Computed values

Crystal; Case; Method; Remark; Isotropic hyperfine coupling a_iso(¹H) [MHz]; Principal ¹H hyperfine coupling constant of least magnitude [MHz]; ¹H hyperfine coupling tensor principal component (intermediate in magnitude) [MHz]; Principal hyperfine parameter A_ii of ¹H (largest in magnitude) [MHz]
amorphous indium gallium zinc oxide with an atomic ratio of In:Ga:Zn = 2:3:1; "H atom (neighbours Ga at 1.61 Å (which has 3 O), In at 2.08 Å (5 O); nearest O at 2.65 and 2.67 Å) at an O vacancy with one H 3.3 Å away (charge 0; as H on metal; the missing O was bonded to 2 In, 1 Ga and 1 Zn; the metals nearest to the vacant site are In at 1.9 Å, In at 2.0 Å, In at 2.6 Å, In at 2.8 Å and Ga at 3.4 Å)"; HSE06 on r2SCAN geometries; "not checked against measurements; a learned potential made the glass; this form is never the stable one in HSE06"; 8.6; 7.1; 7.6; 11.0
amorphous Ga-Zn oxide (Ga:Zn = 5:1); "H atom (neighbours Zn at 1.73 Å (which has 3 O), Ga at 1.81 Å (3 O); nearest O at 2.55 and 2.77 Å) at an O vacancy holding one H (charge 0; as H on metal; the missing O was bonded to 2 Ga and 1 Zn; nearest metals Ga at 1.6 Å, Ga at 1.9 Å, Zn at 2.3 Å, Ga at 3.0 Å and Ga at 3.3 Å)"; DFT (r2SCAN); "not checked against measurements; a learned potential made the glass; this form is never the stable one in HSE06"; 273; 267; 268; 283
amorphous In-Ga-Zn oxide (In:Ga:Zn = 4:2:3); "H atom (neighbours Ga at 1.59 Å (which has 3 O); nearest O at 2.50 and 2.60 Å) at an O vacancy with one H 3.5 Å away (charge 0; as H on metal; the missing O was bonded to 1 In, 1 Ga and 2 Zn; the metals nearest to the vacant site are In at 1.7 Å, In at 2.2 Å, In at 2.3 Å, Zn at 2.9 Å and Ga at 3.4 Å)"; DFT (r2SCAN); "not checked against measurements; a learned potential made the glass; this form is never the stable one in HSE06"; 6.9; 5.7; 6.3; 8.7